At the rVV10 level, Ba2TiRuO6 (P4/mmm) shows a density of states N(E) averaged over approximately E<sub>F</sub> ± 0.2 eV of 0.375 states/eV per atom, a spin polarisation of the electronic states near the Fermi level of 19.62 %, a shear modulus (VRH average) of 94.86 GPa, a Young's modulus (Voigt–Reuss–Hill average) of 238.2 GPa, an elastic stiffness coefficient c<sub>11</sub> of 266.9 GPa and an elastic stiffness coefficient c<sub>12</sub> of 112.4 GPa.

At the DFT (PBE) level, a two-dimensional crystal of BN (+2.25% biaxial strain in its plane) shows a total energy per atom referenced to zero strain of 27.56 meV/atom and an average in-plane stress (tensile positive) of 7.176 N/m.

At the optB88-vdW level, ZrVSi<sub>2</sub> (Pmmm, orthorhombic) shows a V/N of 15.9 Å³ per atom.

At the DFT-LDA level, CuInI<sub>4</sub> (P2/m, monoclinic) (at 1.5 GPa) shows a calculated band gap of 0.00 eV.

At the PET-OMat-S (machine-learned potential) level, MnFe2 (P-3m1) (-4.5% biaxial strain in the (0001) plane, other dimensions held) shows a total energy per atom referenced to zero strain of 31.87 meV/atom and an average in-plane stress (tensile positive) of -17.49 GPa.

At the DFT (PBEsol) level, FePtGa<sub>2</sub> (P4/mmm, tetragonal) (remark: doubtful) shows a density of states N(E) averaged over approximately E<sub>F</sub> ± 0.2 eV of 0.314 states/eV per atom.

According to GW (G₀W₀@PBEsol), Al3GaSb2As2 (Fmm2) has a calculated band gap of 1.00 eV.

According to DFT (PBE), Na<sub>2</sub>LiNi<sub>3</sub>O<sub>6</sub> (P-1, triclinic) (-1.5% biaxial strain in the (010) plane) has a density of states N(E) averaged over approximately E<sub>F</sub> ± 0.4 eV of 0.301 states/eV per atom, a spin polarisation of the electronic states near the Fermi level of 92.36 % and a largest local spin magnetic moment μ<sub>spin</sub> of 0.826 Bohr magnetons.

According to PBE+D3(BJ), AuGaBr4 (Cmmm) has a ⟨d<sub>NN</sub>⟩ of 2.610 Å, a lattice parameter along the a axis of 8.850 Å, a unit cell dimension b of 9.782 Å, a unit-cell edge length c of 3.867 Å and an average first-shell bond length around the Br site of 2.611 Å.

At the DFT (PBE) level, In<sub>2</sub>Al<sub>2</sub>BN<sub>5</sub> (R3m, rhombohedral) (at 6 GPa) shows a (V − V<sub>0</sub>)/V<sub>0</sub> of -3.438 %.

According to DFT (PBEsol), K2TaVO6 (Amm2) (-0.75% biaxial strain in the (001) plane) has an average electron effective mass of 0.75 m₀.

At the DFT (PBE) level, ordered Rb<sub>0.6</sub>Na<sub>0.4</sub>Br (I4/mmm, tetragonal) shows a ΔE<sub>f</sub> of -1.70 eV per atom.

In experiments on unstrained Na2O (Fm-3m), the density is 2.395 g/cm³. According to DFT (PBE), Na2O (Pnma) (+1% uniaxial strain along [100]) has a lattice parameter along the a axis of 6.188 Å, a unit cell dimension b of 3.748 Å, a unit-cell edge length c of 7.124 Å, a crystallographic density D<sub>x</sub> of 2.492 g/cc, a ⟨d<sub>NN</sub>⟩ of 2.372 Å and a shortest center-to-vertex distance in the Na coordination polyhedron of 2.364 Å.

At the rigid-ion Morse (force field) level, CaZnO2 (R-3m) shows a V/N of 11.3 Å³ per atom.

At the MACE-MPA-0 (machine-learned potential) level, InGaN2 (P3m1) (-1.5% uniaxial strain along [11-20]) shows a V/N of 13.7 Å³ per atom.

At the DFT (PBE) level, WMo3 (P2/m) shows a density of states N(E) averaged over approximately E<sub>F</sub> ± 0.2 eV of 0.587 states/eV per atom.